{"compound": "free-standing (100)-oriented anatase TiO2 film (I41/amd, 8 cation layers thick)", "system": "2×1 cell, with 2 × (O replaced by 2 Cl) on each face per 72 Å² cell", "method": "r2SCAN+rVV10", "remark": "not checked against measurements", "distance between cation planes 1 and 2, counting inward from the surface (average of top and bottom faces) [angstrom]": 1.917, "distance between cation planes 2 and 3, counting inward from the surface (average of top and bottom faces) [angstrom]": 1.903, "distance between cation planes 3 and 4, counting inward from the surface (average of top and bottom faces) [angstrom]": 1.903, "distance between cation planes 4 and 5, counting inward from the surface (average of top and bottom faces) [angstrom]": 1.890}